Computed values

* Sn4In2CuAu in No. 156, neutral In-on-Sn antisite defect (next to 3 Cu), 32-atom cell: SG4 density of electronic states g(E) within roughly 0.4 eV on either side of the Fermi level 0.454 states/eV per atom
* LaCa2N2 in No. 166, neutral Ca-site vacancy, 35-atom cell, from the pure elements: PET-OMat-S (machine-learned potential) (remark: doubtful: it includes the strain energy of another functional's geometry) formation energy E_f 1.98 eV